Task: estimate the r²SCAN+rVV10 with HSE06 band edges result for a Ga$_2$AsP(100) [zincblende (110)]/lead selenide (100) stack, lattice match 3.
Answer: valence offset (film less substrate) -0.245 eV and conduction offset (film less substrate) 1.20 eV

Task: estimate the r²SCAN+rVV10 with HSE06 band edges result for F-43m CdS(110) on C2/c Ba2ZnO3(010).
Answer: valence offset (film less substrate) -1.23 eV and conduction offset (film less substrate) -3.59 eV

Task: estimate the r²SCAN+rVV10 with HSE06 band edges result for a praseodymium oxybromide (001)/tin dioxide (110) stack (remark: 4f levels left out).
Answer: valence offset (film less substrate) 0.579 eV and conduction offset (film less substrate) 3.10 eV

Q: What does r²SCAN+rVV10 with HSE06 band edges give for a silicon carbide (100) (F$\bar{4}$3m)/Sr$_3$GeO(010) stack?
A: The valence offset (film less substrate) is -1.27 eV and the conduction offset (film less substrate) is 0.294 eV.

Task: estimate the r²SCAN+rVV10 with HSE06 band edges result for a hexagonal silicon nitride (11$\bar{2}$0)/cubic copper(I) iodide (110) stack.
Answer: valence offset (film less substrate) -1.65 eV and conduction offset (film less substrate) 1.59 eV

Q: What does r²SCAN+rVV10 with HSE06 band edges give for a silicon(110)/lanthanum hafnate (110) stack?
A: The valence offset (film less substrate) is 3.26 eV and the conduction offset (film less substrate) is -1.53 eV.
When the interface of Si with La2Hf2O7 is measured, the valence band offset is 2.4 eV (Si's edge is the higher, film, internal photoemission) and the conduction band offset is 2.1 eV (La2Hf2O7's edge is the higher, film, internal photoemission).

Task: estimate the r²SCAN+rVV10 with HSE06 band edges result for Pbam Bi2Al4O9(100) on P213 ZrOS(110).
Answer: valence offset (film less substrate) 0.108 eV and conduction offset (film less substrate) 0.485 eV

Task: estimate the r²SCAN+rVV10 with HSE06 band edges result for Pbcn Rh2O3(100) on Cm ScAl3N4(010) [wurtzite (11-20)].
Answer: valence offset (film less substrate) 0.731 eV and conduction offset (film less substrate) -1.75 eV

Task: estimate the r²SCAN+rVV10 with HSE06 band edges result for a RbYS$_2$(0001)/cubic germanium telluride (111) stack.
Answer: valence offset (film less substrate) -0.856 eV and conduction offset (film less substrate) 2.08 eV

Q: What does r²SCAN+rVV10 with HSE06 band edges give for a boron phosphide (110)/cadmium telluride (110) stack?
A: The valence offset (film less substrate) is 0.132 eV and the conduction offset (film less substrate) is 0.791 eV.

Q: What does r²SCAN+rVV10 with HSE06 band edges give for a dysprosium chloride (001)/barium stannate (100) stack (remark: 4f levels left out)?
A: The valence offset (film less substrate) is -2.02 eV and the conduction offset (film less substrate) is 0.185 eV.

Q: What does r²SCAN+rVV10 with HSE06 band edges give for a zinc rhodium oxide (111)/Cu$_2$HgSiS$_4$(110) stack?
A: The valence offset (film less substrate) is -0.286 eV and the conduction offset (film less substrate) is 1.01 eV.

Q: What does r²SCAN+rVV10 with HSE06 band edges give for a hexagonal molybdenum disulfide (0001)/sodium selenide (111) stack?
A: The valence offset (film less substrate) is -0.605 eV and the conduction offset (film less substrate) is -2.11 eV.

Task: estimate the r²SCAN+rVV10 with HSE06 band edges result for a zinc oxide (11$\bar{2}$0)/strontium molybdate (001) stack.
Answer: valence offset (film less substrate) 1.40 eV and conduction offset (film less substrate) -1.26 eV

Q: What does r²SCAN+rVV10 with HSE06 band edges give for a Ca$_2$ZnN$_2$(001)/AlInP$_2$(001) [zincblende (100)] stack?
A: The valence offset (film less substrate) is 0.226 eV and the conduction offset (film less substrate) is -0.362 eV.

Q: What does r²SCAN+rVV10 with HSE06 band edges give for I-43m Li3NbO4(110) on F-43m InP(110)?
A: The valence offset (film less substrate) is -2.63 eV and the conduction offset (film less substrate) is 1.47 eV.